Calculated properties

HSE06 on r2SCAN geometries gives an In atom (neighbours O at 2.14, 2.21, 2.21, 2.21, 2.28 and 2.29 Å; nearest metal Ga at 3.05 Å; 3.4 Å from the defect) at interstitial H (charge +1; as a hydroxyl; nearest metals Zn at 2.3 Å, Ga at 2.5 Å, In at 2.6 Å, In at 3.4 Å and In at 3.4 Å) in amorphous In-Ga-Zn oxide (In:Ga:Zn = 4:1:1) (remark: such values missed their lab check, which had only other elements; a learned potential made the glass; includes a lasting rearrangement of the glass) a quadrupole coupling C_Q of ¹¹⁵In of 214 MHz and a field-gradient asymmetry η of 0.82.
r2SCAN+rVV10 gives a freestanding ZrO2 membrane with (001) faces and 6 cation layers, derived from the monoclinic P21/c polymorph (2×1 cell, bare, 2 Gd on Zr sites and 1 O vacancy per 54 Å² cell, dopants in the middle layers) (remark: not checked against measurements; includes the doped film's leaving its phase) a mean effective coordination number of Gd of 6.9, a mean bond length of Gd of 2.325 Å, a mean Bader charge of Gd of 2.12 e, a shortest distance from Gd to Gd of 6.25 Å, a shortest distance from Gd to O vacancy of 2.30 Å and a mean change in the bond vectors far from the dopants of 0.29 Å.
rev-vdW-DF2 predicts that Ta(CH3)3Cl2(a) → Ta(CH2)(CH3)2Cl2(a) + H(a) on Al-terminated Al3Ta(110) predosed to a coverage of 7.2 Cl atoms/nm² (A = 1.4 nm²) (remark: the layer has a lower arrangement that the search missed; the surface itself rearranges; counts from the reactant's rearranged layer; may include a further rebuilding of the surface; a lower path may have been missed) has a C-H distance in the transition state (breaking bond) of 1.97 Å, a magnitude of the transition state's imaginary frequency (rigid slab) of 631 cm-1, a net Bader charge on the adsorbate in the transition state of -0.87 e and a zero-point correction to the forward barrier of -0.22 eV.
TASK gives a regular As-As bond with added NH near the interface of Al2O3 on As-terminated In0.5Ga0.5As(001) (at a depth of 1.2 Å in In0.5Ga0.5As, measured from interface 1 between its upper As-terminated (001) face and Al2O3) (remark: one site in one model; one charge is only metastable; a lower structure may be missing; includes a wider rearrangement of the stack; the same calculation in HSE06 missed its lab check) a transition level above valence band of In0.5Ga0.5As (+1/0) of -0.02 eV.
ωB97M-V//r2SCAN+rVV10 gives the reaction Hf* + THF(g) → Hf(THF)* at a top Hf atom (originally bonded to 6 F; already out on the surface, 6.3 Å from its lattice site) on fluorinated monoclinic HfO2(-111) surface at a F coverage of 18.3 nm⁻² (rebuilt surface geometry, in-plane cell area 1.31 nm²) (remark: not checked against measurements; a state may be metastable; the surface has many rebuilt forms, and lower ones may exist; the surface is metastable, as it has a lower form) a reaction energy of the ligand's uptake of -1.68 eV.
hybrid DFT (HSE06) gives Mg on In's site next to Mo on In's site in bixbyite In2O3 (Ia-3) (in its lowest form at each charge) (remark: the supercell may bias an open shell's anisotropy; not checked against measurements) a lowest principal value of the elastic dipole (positive if it expands the crystal) (charge +1, Fermi level at the valence band top) of -9.8 eV, a middle principal value of the elastic dipole (positive if it expands the crystal) (charge +1, Fermi level at the valence band top) of -8.7 eV and a highest principal value of the elastic dipole (positive if it expands the crystal) (charge +1, Fermi level at the valence band top) of -6.8 eV.
r2SCAN-D4 on a saddle from the learned potential OrbMol-v2 gives gas-phase abstraction from SiH2Cl2 by atomic fluorine to form SiHCl2 and HF (remark: not checked against measurements; DFT didn't confirm this saddle) a transition-state electronic energy relative to the separated reactants (doublet path) of -8.8 kJ/mol.
HSE06 on r2SCAN geometries gives an O atom (bonded to 3 In; 3.52 Å from the defect) at an O vacancy (charge 0; the missing O was bonded to 2 In and 2 Ga; nearest metals Ga at 1.6 Å, In at 1.8 Å, In at 2.5 Å, Ga at 2.8 Å and Zn at 2.9 Å) in amorphous In-Ga-Zn oxide (In:Ga:Zn = 2:3:1) (remark: such values missed their lab check; a learned potential made the glass) a quadrupole coupling C_Q of ¹⁷O of 6.08 MHz.
DFT (r2SCAN) gives Co at the Σ9 (221)[1-10] symmetric tilt grain boundary in fcc Ir (substituting on the most compressed Ir site, one solute atom per 0.89 nm²) (remark: this method missed its lab check) a segregation energy from a substitutional site in bulk Ir (negative if bound) of -0.09 eV.
DFT (r2SCAN) gives Mo diffusion along the coincidence interface of Ir(111) with O-terminated α-quartz SiO2(0001) (matched at 13:4 surface cells, rotated by 13.9°, SiO2 strained by -0.4% and -0.4%) (remark: this method missed its lab check; an idealized interface; metastable, as the host can rebuild around the defect) a segregation energy from its most stable site in bulk Ir (negative if bound) of -1.23 eV.
r2SCAN+rVV10 gives the removal of one surface atom as InBr3(g) on otherwise bare amorphous InGaZnO4 slab carrying 7.7 adsorbed HBr per nm² (cell area 1.16 nm²) (remark: not checked against measurements; a rebuilt layer, which a real surface needn't reach; an upper bound; one patch of a glass that a learned potential made) a removal energy (at the easiest site found, with any ligands taken from the surface) of 2.67 eV.
transition-state theory on r2SCAN+rVV10 predicts that a single iron adatom on a bare NiAl(110) surface (remark: this method missed its lab check on barriers) has a rate per path of hopping in the second easiest direction (25 °C) of 280 s⁻¹, a rate per path of hopping in the second easiest direction (100 °C) of 29000 s⁻¹, a rate per path of hopping in the second easiest direction (250 °C) of 5.8e+06 s⁻¹ and a rate per path of hopping in the second easiest direction (400 °C) of 1.1e+08 s⁻¹.
PBEsol ΔSCF on r2SCAN+rVV10 geometries predicts that a C atom (in C4H10AlO; bonded to 3 H and C; one of 2 alike) of the adsorbed product of the step AlMe2(OiPr) → AlMe(OiPr)* + Me* on pristine aluminum (111) substrate (coverage = 0.91/nm2) (remark: not checked against measurements; the product may have lower forms; the hole is probably overscreened in this small cell) has a core-level C 1s binding-energy shift (relative to C bonded to 3 H and C in gaseous AlMe2(OiPr), after adding the adsorbate-free surface's work function) of -0.77 eV.
r2SCAN on r2SCAN+rVV10 geometries predicts that one He atom in borosilicate glass (BSG) with 4 B atoms per 15 Si atoms (Si30B8O72 cell) (lowest-energy solute site in one amorphous cell, centred 3.21 Å from the nearest atom of the solute-free host, minimum solute–host separation r(He–O) = 3.21 Å) (remark: not checked against measurements; the glass is a bond-switching model) has a solution energy (from the free gas, negative if bound) of -0.01 eV.
DFT (r2SCAN) gives an In atom (neighbours O at 2.13, 2.20, 2.23 and 2.27 Å; H at 1.79 Å; nearest metal Ga at 2.97 Å; 1.79 Å from the defect) at an O vacancy with one H 2.7 Å away (charge 0; as H on metal; the missing O was bonded to 1 In, 1 Ga and 2 Zn; the metals nearest to the vacant site are Ga at 1.7 Å, In at 2.0 Å, Zn at 2.8 Å, Zn at 3.0 Å and Zn at 3.0 Å) in amorphous oxide with a metal composition of In:Ga:Zn = 3:1:2 (remark: a learned potential made the glass; it may ionize in a larger cell; this form is never the stable one in HSE06) a net s spin on the atom (in its PAW sphere) of 0.014 electrons, a net p spin on the atom (in its PAW sphere) of 0.053 electrons and a net d spin on the atom (in its PAW sphere) of 0.015 electrons.
harmonic transition-state theory on r2SCAN+rVV10//rev-vdW-DF2 gives NH3(a) → NH2(a) + H(a) on the Mo(321) surface with a preadsorbed bromine density of 7.2 atoms/nm² (A = 1.11 nm²) (remark: the same calculation in rev-vdW-DF2 missed its lab check on clean surfaces' barriers; any barrier to entering the layer is left out) a log10 of the reaction probability per collision from the gas (300 °C, if the layer doesn't block it) of -0.4.